Calculated properties

We ran r2SCAN on Ca3ErGa2 (Pmc21) and found that its mean linear thermal expansion coefficient at room temperature within the full quasi-harmonic approximation (r2SCAN) is 17.7 ×10⁻⁶ K⁻¹, its absolute ratio of negative- to positive-Grüneisen mode contributions to thermal expansion at room temperature, calculated with r²SCAN is 0.0 % and its r2SCAN adiabatic barocaloric coefficient dT/dp at room temperature is 10.1 K/GPa.

When AcTeBr (P4/nmm) is calculated with r2SCAN, the mean linear thermal expansion coefficient at room temperature within the full quasi-harmonic approximation (r2SCAN) is 16.8 ×10⁻⁶ K⁻¹ and the absolute ratio of negative- to positive-Grüneisen mode contributions to thermal expansion at room temperature, calculated with r²SCAN is 0.0 %.

When rock-salt SrS (Fm-3m) is calculated with r2SCAN, fully quasi-harmonic, the mean linear thermal expansion coefficient at room temperature within the full quasi-harmonic approximation (r2SCAN) is 13.9 ×10⁻⁶ K⁻¹. Experimentally, SrS (Fm-3m) has a linear thermal expansion coefficient of 14 10⁻⁶/K (rock salt, 298 K).

We ran r2SCAN on BaB2C6 (Fmm2) and found that its mean linear thermal expansion coefficient at room temperature within the full quasi-harmonic approximation (r2SCAN) is 2.7 ×10⁻⁶ K⁻¹ and its magnitude of negative relative to positive mode contributions to the thermal expansion coefficient at room temperature (r2SCAN) is 33 %.

When Rb4OBr2 (I4/mmm) is calculated with r2SCAN, the mean linear thermal expansion coefficient at room temperature within the full quasi-harmonic approximation (r2SCAN) is 64.8 ×10⁻⁶ K⁻¹, the magnitude of negative relative to positive mode contributions to the thermal expansion coefficient at room temperature (r2SCAN) is 0.0 % and the r2SCAN adiabatic barocaloric coefficient dT/dp at room temperature is 33.5 K/GPa.

We ran r2SCAN, fully quasi-harmonic on antifluorite Mg2C and found that its mean linear thermal expansion coefficient at room temperature within the full quasi-harmonic approximation (r2SCAN) is 14.8 ×10⁻⁶ K⁻¹.

We ran r2SCAN on TmCo3B2 (P6/mmm) and found that its mean linear thermal expansion coefficient at room temperature within the full quasi-harmonic approximation (r2SCAN) is 8.3 ×10⁻⁶ K⁻¹ and its absolute ratio of negative- to positive-Grüneisen mode contributions to thermal expansion at room temperature, calculated with r²SCAN is 0.0 %.

We ran r2SCAN on K4Au2O (potassium gold oxide) (I4/mmm) and found that its mean linear thermal expansion coefficient at room temperature within the full quasi-harmonic approximation (r2SCAN) is 37.5 ×10⁻⁶ K⁻¹, its magnitude of negative relative to positive mode contributions to the thermal expansion coefficient at room temperature (r2SCAN) is 1 % and its r2SCAN adiabatic barocaloric coefficient dT/dp at room temperature is 22.2 K/GPa.